DFT results

formula & symmetry & system & theory & remark & result \\
\hline
zincblende InAs & F$\bar{4}$3m, no. 216 & O at the As position (OAs), defect charge of +1 & HSE06 & - & minimum principal value of the onsite force-constant tensor Φ$_{ii}$ of the oxygen atom 3.0 eV/Å²; on-site force constant of O along the intermediate principal axis 9.5 eV/Å²; maximum principal value of the onsite force-constant tensor Φ$_{ii}$ of the oxygen atom 9.5 eV/Å² \\
amorphous InGaZnO$_4$ cooled from the melt at 3 K/ps & - & In atom (bonded to 6 O; 2.94 Å from the defect) at interstitial H (charge -1; as H on metal; nearest metals Zn at 1.5 Å, Ga at 2.5 Å, Ga at 2.7 Å, In at 2.9 Å and Ga at 3.0 Å) & HSE06 on r²SCAN geometries & such values missed their lab check, which had only other elements; a learned potential made the glass; usually not the lowest form at this charge; includes a lasting rearrangement of the glass & indium-115 quadrupolar coupling C_Q 230 MHz \\
gaseous GaCl(AsH3) & - & name: (arsine)chlorogallium & ωB97M-V//ωB97X-D3(BJ) & - & 2S+1 (ground state) 1 \\
amorphous multicomponent oxide with In, Ga and Zn cations in a mole ratio of 2:1:2 & - & O atom (bonded to 2 In and 2 Zn; 3.76 Å from the defect) at an O vacancy holding one H (charge -1; as H on metal; the missing O was bonded to 1 In, 1 Ga and 2 Zn; nearest metals Ga at 1.5 Å, In at 1.9 Å, Zn at 2.2 Å, In at 3.0 Å and In at 3.6 Å) & r2SCAN & not checked against measurements; a learned potential made the glass; metals trap two of the electrons, and in HSE06 such forms are almost never as stable as charge +1; without the cell's charged background, about 0.2 eV higher per unit of positive charge; with the core hole its sign may differ & initial-state ΔBE(O 1s) vs. the O mean in the defect-free film 0.01 eV; initial-state contribution to the O 1s binding energy shift, referenced to the same atom with no defect present -0.11 eV \\
N atom transfer from adsorbed CCN to the Si-terminated (112) surface of tetragonal MoSi$_2$, leaving C2* & - & - & RPBE//rev-vdW-DF2 & not checked against measurements; the surface itself rearranges & reaction energy relative to isolated adsorbed species, without coadsorbate interactions 0.61 eV \\
BN⁺ → N⁺ + B in the gas phase & - & parent molecule: boron mononitride & ωB97M-V//ωB97X-D3(BJ) & not checked against measurements & fragmentation energy at 0 K 7.97 eV \\
Si(110) surface with Cl termination & - & reaction GeCl2(g) + Cl* → GeCl3* (insertion in a surface bond) at a surface Si atom, periodic surface cell, 1.25 nm² & transition-state theory on RPBE//r²SCAN+rVV10 & not checked against measurements; includes the strain of a crowded layer & log rate (base 10, s⁻¹ per free site) with the gas at 1 Torr as the initial state, at 400 °C -18.4; log rate (base 10, s⁻¹ per free site) with the gas at 1 Torr as the initial state, at 600 °C -13.9; log rate (base 10, s⁻¹ per free site) with the gas at 1 Torr as the initial state, at 800 °C -11.0; log rate (base 10, s⁻¹ per free site) with the gas at 1 Torr as the initial state, at 1000 °C -9.0 \\
acetic acid attack in water that cleaves the Ga–As bond of a Ga(OH)$_2$(H$_2$O)-AsH$_2$ cluster used to model GaAs & - & explicit solvation by 3 further H2O, 1 mol dm⁻³ etchant, mechanism in which the metal first coordinates the new ligand & r²SCAN-D4/SMD//B3LYP-D4 & this method missed its lab check; includes the metal's uptake of water; the metal may hold too few waters & Gibbs energy change ΔG for forming the prereaction complex from the separated reactants at 25 °C -18.9 kJ/mol; Gibbs energy of the first transition state relative to the separated reactants (3 H transfers, 25 °C) 63.7 kJ/mol; Gibbs energy of the first intermediate relative to the separated reactants (with the bond whole and no new group other than water on the metal, 25 °C) 19.6 kJ/mol; ΔG‡ of TS2 (Ga–O bond making with H transfer, 25 °C) measured from the separated reactants 18.6 kJ/mol; G$_{rel}$ of intermediate 2 after coordination of a new non-water ligand to the metal and before bond cleavage (25 °C, reference: separated reactants) 1.0 kJ/mol; G(product complex) − G(separated reactants) at 25 °C -8.7 kJ/mol \\
transfer of one H atom from adsorbed cyclo[C(CH$_2$CH$_3$)(SiH)CHCHCHCH] to the surface, giving cyclo[C(CH$_2$CH$_3$)(Si)CHCHCHCH]*, on the silicon-terminated (111) facet of NiSi$_2$ & - & - & rev-vdW-DF2 & this method missed its lab check & forward barrier E$_a$,fwd, referenced to the adsorbed reactant 0.97 eV \\
gas-phase reaction Ru(dmpd)2 + H2 → Ru(dmpd)H + Hdmpd & - & dmpd: 2,4-dimethylpentadienyl & ωB97M-V//PBE0-D3(BJ) & not checked against measurements & molar enthalpy of reaction, Δ_rH_m, at 298 K 222.3 kJ/mol; Gibbs free energy of reaction at 298 K and 1 bar 186 kJ/mol; Gibbs free energy of reaction at 500 K and 1 bar 163 kJ/mol; Gibbs free energy of reaction at 700 K and 1 bar 142 kJ/mol \\
aqueous cleavage of the Si-C bond of Si(OH)3-CH2SiH3 (a cluster model of SiC or SiCO) by HF with H3O⁺ & - & 3 further explicit waters, etchant at 1 mol/L, its parts already together, dissociative path & LC-ωPBE-D3(BJ)/SMD//B3LYP-D4 & this method missed its lab check; no saddle was found, so a constrained structure stands in for it; in ωB97M-V/SMD it lies below a neighboring minimum, so is no barrier from that side & free energy of TS3 with respect to the isolated reactants at 25 °C for Si–F bond formation with 2 hydrogen transfers 123.0 kJ/mol \\
gas-phase ion-pair formation e⁻ + Ti(OMe)4(OH2) → Ti(OMe)4⁻ + H2O⁺ + e⁻ & - & - & B2GP-PLYP-D3(BJ)//ωB97X-D3(BJ) & not checked against measurements & minimum energy thermochemically required for the reaction at 0 K 12.65 eV \\
gaseous SbHCl2⁺ & - & doublet, rearranged, cation of: dichlorohydridoantimony & ωB97X-D3(BJ) & - & zero-point vibrational energy 0.264 eV \\
wurtzite GaN alloyed with B at 8.33% of the cation sites & - & (0001) film, -2% biaxial strain, one Ga$_{44}$B$_4$N$_{48}$ SQS & r²SCAN+rVV10 & - & Ga effective coordination number 4.0; average bond length l$_{av}$ of Ga 1.919 Å; B effective coordination number 3.9; average bond length l$_{av}$ of B 1.627 Å; N effective coordination number 3.7; average bond length l$_{av}$ of N 1.869 Å \\
reactant-side complex (gas-phase ligand exchange, ScBr$_3$ + Al(CH$_3$)$_2$Cl → ScBr$_2$Cl + Al(CH$_3$)$_2$Br) & - & spin singlet & ωB97X-D3(BJ) & - & d(Sc–Br) for the bond broken by the reaction 2.54 Å; Sc-Br Mayer bond order (bond broken by the reaction) 0.73; d(Al–Cl) for the bond broken by the reaction 2.11 Å; Al-Cl Mayer bond order (bond broken by the reaction) 1.17; Sc–Cl distance (bond formed in the reaction) 4.47 Å; bond order (Mayer) of the Sc–Cl bond formed on going from reactants to products 0.00 \\
amorphous multicomponent oxide with In, Ga and Zn cations in a mole ratio of 4:2:3 & - & Zn atom (bonded to 4 O at 1.99 to 2.09 Å), defect-free quenched configuration #2 & r²SCAN with semicore states & such values missed their lab check; a learned potential made the glass & ⁶⁷Zn NQCC (C_Q) 23.2 MHz \\
Co(CO)$_3$(NO)/c-TaN(100), clean surface, distorted & - & molecularly adsorbed at 0.65 per nm² & r²SCAN+rVV10 & this method missed its lab check; a lower magnetic state wasn't used; distant slab atoms move, so it may depend on the cell's size; the thin slab distorts; the surface is metastable, as it has a lower form & adsorption energy E$_{ads}$ (negative = exothermic) -4.35 eV \\
anation of aqueous [CeF2(H2O)6]²⁺ by F⁻ yielding [CeF3(H2O)5]⁺ + H2O & - & - & ωB97M-V/SMD//B3LYP-D4 with no outer waters & this method missed its lab check; the method's mean absolute error on like measurements is 8.1 log units & log stability constant (log₁₀ K) at 25 °C 21.5; standard reaction free energy ΔG° at 25 °C -122.8 kJ/mol \\
BAs & F-43m & in tension along [111], other stresses relaxed & PBEsol & - & σ$_{true}$ at 1% tensile strain 3.25 GPa; σ$_{true}$ at 2.5% tensile strain 7.87 GPa; σ$_{true}$ at 5% tensile strain 14.7 GPa; σ$_{true}$ at 7.5% tensile strain 20.4 GPa; σ$_{true}$ at 10% tensile strain 24.9 GPa; σ$_{true}$ at 12.5% tensile strain 27.9 GPa \\
Si dangling bond backed by two O and one Si near the SiO$_2$/Si(110) interface & - & 1.4 Å into the amorphous SiO2 from interface 1, total charge 0, reaction: Si-H + HF → Si-F + H2 & r²SCAN + transition-state theory with a kT/h prefactor & one path at one site in one model; the products have a lower arrangement; not checked against measurements & log10 of the backward rate constant in s⁻¹, including ZPE correction, at 125 °C -12.8; log10 of the backward rate constant in s⁻¹, including ZPE correction, at 400 °C -2.1 \\
the gas-phase dissociation AlH(NEt2)⁺ → Al(NEt2)⁺ + H & - & - & ωB97M-V//ωB97X-D3(BJ) & not checked against measurements & fragmentation energy at 0 K 3.38 eV \\
RhGe$_4$ & P3$_1$21, no. 152 & r2SCAN-optimized geometry & HSE06 & - & ⟨v$_F$⟩ 4.00 ×10⁵ m/s \\
ligand-exchange pathway from SiF4 + AlCl3 to SiClF3 + AlCl2F in the gas phase & - & - & r²SCAN-D4//ωB97X-D3(BJ) & not checked against measurements & H(products) − H(reactants) at 298 K 30.7 kJ/mol \\
pristine Ru(0001) & - & reaction [C6H17N2Si]* + HfCp(NMe2)3 → NMe2* + [C6H17N2Si]Hf(C5H5)(NMe2)2* (HfCp(NMe2)3 = (cyclopentadienyl)tris(dimethylamido)hafnium) at a full inhibitor layer of bis(dimethylamino)dimethylsilane (bound by SiMe2(NMe2)2 → SiC6H17N2* + ½ H2; 1.9 per nm²), surface cell area 1.57 nm², p = 10 Pa & transition-state theory on r²SCAN+rVV10 & not checked against measurements; a structure isn't fully relaxed; from a constrained structure, not a true saddle; the final products' energy is unknown; with estimated vibrations & log10 of the site-normalised net rate (s⁻¹) at 150 °C, parallel reactions not considered -35.4; log10 of the site-normalised net rate (s⁻¹) at 250 °C, parallel reactions not considered -30.0; log10 of the site-normalised net rate (s⁻¹) at 350 °C, parallel reactions not considered -26.2 \\
beta-Si$_3$N$_4$ & - & Sb at the Si position (SbSi), charge 0, spin 1/2, about Cs symmetry, nucleus: N with 3 Si at 1.71 to 1.74 Å, 4.54 Å from the atom with the most spin, mean of 2 alike & HSE06 & this charge is never the stable one & N$_p$↑ − N$_p$↓ in the atom's PAW sphere 0.004 electrons \\
bare W(110) & - & reaction MoCl5 → MoCl5* (between the inhibitors) at a full inhibitor layer of C6H6 (bound by C6H6 → C6H5* + ½ H2; 2.7 per nm²), 1.48 nm² cell & optB88-vdW//r²SCAN+rVV10 & not checked against measurements; the inhibitors move aside, over an unknown barrier & energy change of reaction from isolated reactants to adsorbed products -1.76 eV \\
C & Fd-3m & As on C's site next to B on C's site, in its lowest form at each charge & HSE06 & - & ΔE$_f$ (q = 0) at a hydrostatic volume change ΔV/V$_0$ = -1.5% 546 meV; ΔE$_f$ (q = 0) at a hydrostatic volume change ΔV/V$_0$ = +1.5% -534 meV; formation energy relative to the unstrained crystal at -2% biaxial strain in the (001) plane, most stable orientation, defect charge 0 1294 meV; formation energy relative to the unstrained crystal at +2% biaxial strain in the (001) plane, most stable orientation, defect charge 0 -1239 meV; E$_{form}$(ε = -1%) − E$_{form}$(ε = 0), uniaxial σ ∥ [110], q = 0, lowest-energy orientation 315 meV; E$_{form}$(ε = +1%) − E$_{form}$(ε = 0), uniaxial σ ∥ [110], q = 0, lowest-energy orientation -312 meV \\
the gas-phase dissociation WSF3 → WF3 + S & - & - & r²SCAN-D4//ωB97X-D3(BJ) & not checked against measurements; a ground state's spin is unsure & dissociation energy at 0 K 5.27 eV \\
reaction TaCp(CO)3* → TaCp(CO)2* + CO* on Si-terminated TaSi2(10-12) & - & - & rev-vdW-DF2 & this method puts whole depositions too far uphill; the surface itself rearranges & reaction energy relative to isolated adsorbed species, without coadsorbate interactions -0.57 eV \\
single gas-phase pair of neutral He and Ni atoms & - & head-on impact, CM-frame energies, lowest electronic state obtained & scalar-relativistic PBE0 & not checked against measurements & closest-approach distance at 1000 eV 0.2213 Å; closest-approach distance at 3000 eV 0.1218 Å \\
(101) surface of α-cristobalite SiO$_2$ with a single-silanol density of 4.9 nm⁻² & - & etch step (*O)HfF3 + HF(g) → *OH + HfF4(g) (HF breaking the last Hf-O back bond; once the site has reacted with 2 HF; Hf in place of the reacting Si atom; the site also has a dative bond to *OH), supercell cross-section 1.63 nm² & transition-state theory on HSE06-D3(BJ)//r²SCAN+rVV10 & r2SCAN+rVV10 missed its lab check on barriers; the products lie above the transition state; the reference surface relaxed to a lower form & log10 of the rate of passage through the TS in s⁻¹ per free site from the gas-phase reactant at 1 Torr and 250 °C 1.1; log10 of the rate of passage through the TS in s⁻¹ per free site from the gas-phase reactant at 1 Torr and 600 °C 1.3; log10 of the rate constant in s⁻¹ for passage from the adsorbed state through the TS at 25 °C -0.3; log10 of the rate constant in s⁻¹ for passage from the adsorbed state through the TS at 250 °C 4.8; log10 of the rate constant in s⁻¹ for passage from the adsorbed state through the TS at 600 °C 7.4 \\
dissociative electron attachment to gas-phase SnCl(NH$_2$)$_3$ producing SnCl(NH$_2$)$_2$⁻ and NH$_2$ & - & - & CCSD(T)//ωB97X-D3(BJ) & not checked against measurements & minimum energy thermochemically required for the reaction at 0 K 0.34 eV \\